Computed values

Calculations on an O atom (bonded to 1 In and 2 Ga at 1.84 to 2.22 Å) in a-InGaO (In:Ga = 1:2) (defect-free quenched configuration #8) with LAK on r²SCAN geometries (remark: such values missed their lab check; a learned potential made the glass) yield a C_Q (e²qQ/h) of ¹⁷O of 4.26 MHz.

With HSE06 on r²SCAN geometries, we obtain for an O atom (bonded to 2 In, 1 Ga and 1 Zn; 3.37 Å from the defect) at an O vacancy (charge +2; the missing O was bonded to 3 In and 1 Zn; nearest metals Zn at 2.0 Å, In at 2.2 Å, In at 2.6 Å, Zn at 2.8 Å and In at 3.2 Å) in amorphous In-Ga-Zn oxide (In:Ga:Zn = 2:1:2) (remark: such values missed their lab check; a learned potential made the glass; the sign means little, as η is near 1) a C_Q (e²qQ/h) of ¹⁷O of -3.65 MHz.

Calculations on an O atom (bonded to 2 In and 2 Zn; 3.76 Å from the defect) at interstitial H (charge +1; as a hydroxyl; nearest metals Zn at 2.4 Å, Zn at 2.4 Å, Zn at 2.5 Å, Zn at 2.6 Å and In at 2.6 Å) in a-InZnO (In:Zn = 1:2) with r2SCAN meta-GGA (remark: such values missed their lab check; a learned potential made the glass) yield a C_Q (e²qQ/h) of ¹⁷O of 2.61 MHz and an asymmetry ηQ of the quadrupole coupling tensor of 0.71.

Calculations on an O atom (bonded to 2 Ga and 1 Zn; 3.46 Å from the defect) at interstitial H (charge -1; as a hydroxyl; nearest metals Ga at 2.2 Å, Ga at 2.2 Å, Zn at 2.4 Å, Ga at 2.9 Å and Ga at 3.1 Å) in amorphous Ga-Zn oxide (Ga:Zn = 2:1) with r2SCAN meta-GGA (remark: such values missed their lab check; a learned potential made the glass; metals trap two of the electrons) yield a C_Q (e²qQ/h) of ¹⁷O of 4.75 MHz and an asymmetry ηQ of the quadrupole coupling tensor of 0.09.